| formula | space group | system | functional | remark | result | experiment |
|---|---|---|---|---|---|---|
| Hf(OtBu)4 adsorbed on Ru(0001), with a full layer of H in fcc hollows | - | coverage 0.63 per nm², intact | r2SCAN+rVV10 | - | net Bader charge on the adsorbate -0.04 e; work function change on adsorption -0.04 eV | - |
| antipolar orthorhombic (Pbca) Hf0.5Zr0.5O2 with Ge on 9.38% of the cation sites | - | stress-free, one quasi-random Zr15Hf14Ge3O64 cell | HSE06 on r2SCAN+rVV10 geometries | not checked against measurements | energy relative to the polar Pca21 phase 48.5 meV per formula unit | - |
| β-Ga2O3 | C2/m | N on O's site, on the O site with 3 Ga neighbours at a mean 1.87 Å, net spin 1 μB at charge 0 and 0 μB at charge -1, in a metastable form at charge -1 | DD-r2SCAN | - | transition level above valence band (0/-1) 3.84 eV; transition level below conduction band (0/-1) 1.70 eV | Ga2O3 (β, C2/m): defect level above the valence band = 0.165 eV (film, for N, acceptor) |
| amorphous InGaZnO_x (In/Ga/Zn molar ratio 5/1/6) | - | In atom (neighbours O at 2.13, 2.14, 2.14, 2.15 and 2.38 Å; nearest metal In at 3.06 Å; 2.05 Å from the defect) at an O vacancy (charge +1; the missing O was bonded to 2 In and 2 Zn; nearest metals In at 1.7 Å, In at 2.1 Å, Zn at 2.4 Å, Zn at 2.7 Å and Zn at 2.9 Å) | HSE06 on r2SCAN geometries | not checked against measurements; a learned potential made the glass; it may ionize in a larger cell; this method's Ga and In couplings were 30 to 70% too small in two measured radicals; the isotropic part lacks core polarization; this form is never the stable one in HSE06 | isotropic ¹¹⁵In hyperfine coupling 783 MHz; principal ¹¹⁵In hyperfine value (smallest in size) 750 MHz; principal ¹¹⁵In hyperfine value (middle in size) 751 MHz; principal ¹¹⁵In hyperfine value (largest in size) 849 MHz | - |
| cubic Al$_2$Y | Fd$\bar{3}$m | Y$_{\mathrm{Al}}$ center | r2SCAN + dilute-defect thermodynamics | not checked against measurements | effective formation energy at low temperature (stoichiometric crystal) 2.10 eV | - |
| otherwise H-covered Si(001)-2×1 | - | band of the wag of SiH2 bonded to two Si (mixed with the twist of SiH2 bonded to two Si; one mode per cell) at the reacting site after the step Si2H6(g) → Si2H5* + H* (at the two atoms of one dimer (bare Si and bare Si)), 2.4 nm² cell | r2SCAN+rVV10 | not checked against measurements; this method's intensities are noisy on Si and Ge, and weak ones by twofold or more; the product may have lower forms | infrared intensity (per cell, field normal to the surface) 38 km/mol | - |
| amorphous SiO$_2$ with a surface F coverage of 4.1 nm⁻² | - | etch step (*O)2SiF2 + HF(g) + HF(g) → (*O)SiF3 + *OH + HF(g) (HF breaking the Si-O back bond, with a second HF as the proton's relay), at the Si that starts bonded to F at 1.56, F at 1.58, O at 1.60 and O at 1.61 Å, whose 1.61 Å bond breaks, 1.45 nm² cell | HSE06-D3(BJ)//r2SCAN+rVV10 with a ωB97M-V cluster correction | r2SCAN+rVV10 missed its lab check on barriers; one patch of a glass that a learned potential made; one site of one small amorphous model; the surface is metastable, as it has a lower form | transition-state energy (relative to the separated reactants) 0.17 eV; reverse barrier (from the adsorbed products) 0.97 eV | - |
| monoclinic ZrO$_2$ | - | C$_{\mathrm{O}}$ center, on the 4e site with 3 Zr + 1 O neighbours at a mean 2.21 Å | DD-RSH-CAM | an unsure finite-size correction | transition level above valence band (+6/+3) 3.41 eV; transition level below conduction band (+6/+3) 2.88 eV | - |
| isolated slab with 6 metal-atom layers built from bulk ferroelectric Pca21 HfO$_2$ in the (001) orientation | - | polar axis c, at +3% biaxial strain, with 1 × (OH⁻ added on the positive face and H⁺ added on the negative face) per 28 Å² cell | r2SCAN+rVV10 | not checked against measurements; sensitive to the arrangement of H | vacuum level at the polarization's positive face minus that at its negative face 0.53 eV | - |
| amorphous ternary oxide containing gallium and zinc in a mole ratio of 5 to 1 | - | H atom (of a hydroxyl; nearest O at 0.969 and 2.11 Å; its O has Zn at 1.98 Å (which has 5 O), Ga at 2.11 Å (5 O), Ga at 2.18 Å (5 O)) at interstitial H (charge +1; as a hydroxyl; nearest metals Ga at 2.4 Å, Zn at 2.4 Å, Ga at 2.6 Å, Ga at 3.1 Å and Ga at 3.2 Å) | HSE06 on r2SCAN geometries | such values missed their lab check, which had only other elements; a learned potential made the glass | quadrupole coupling C_Q of ²H 0.289 MHz; field-gradient asymmetry η 0.04 | - |
| cubic BAs | F$\bar{4}$3m | slip by 1/2[1$\bar{1}$0] on the (111) plane, in the shuffle set, under 2% compressive biaxial strain in the plane | LDA on r2SCAN geometries | not checked against measurements | unstable stacking fault energy (relaxed only along the normal) 3028 mJ/m² | - |
| coherent interface of Ir(111) with Ru(0001) | - | matched at 1:1 surface cells, rotated by 0°, Ru strained by 0.5% and 0.5% | r2SCAN+rVV10 | the same calculation in r2SCAN missed its lab check; an idealized interface | work of adhesion 6.35 J/m² | - |
| single gas-phase pair of neutral K and Zr atoms | - | lowest electronic state found, relative to the separate atoms | scalar-relativistic PBE0 | not checked against measurements | interaction energy (1.2 Å apart) 61.00 eV; interaction energy (1.3 Å apart) 41.91 eV; interaction energy (1.4 Å apart) 28.99 eV; interaction energy (1.5 Å apart) 19.94 eV; interaction energy (1.6 Å apart) 13.65 eV; interaction energy (1.8 Å apart) 6.267 eV | - |
| gaseous CoOI2 | - | name: diiodooxocobalt | PBE0-D3(BJ)//ωB97X-D3(BJ) | not checked against measurements; a ground state's spin is unsure; an electronic state is unsure | adiabatic ionization energy (the cation is rearranged) 8.38 eV; adiabatic electron affinity 4.43 eV | - |
| monoclinic (P21/c) HfO$_2$:Ce, 6.25% cation substitution, dopants in successive adjacent cation planes perpendicular to the polar phase's c direction | - | stress-free, Hf30Ce2O64 cell | HSE06 hybrid DFT | not checked against measurements | mean optical permittivity 4.33 | - |
| GaEt3 adsorbed on bare Mo(110) | - | coverage 0.89 per nm², intact | r2SCAN+rVV10 | this method missed its lab check; at best metastable, as a reacted form is lower in r2SCAN+rVV10 | adsorption energy (negative if bound) -2.45 eV | - |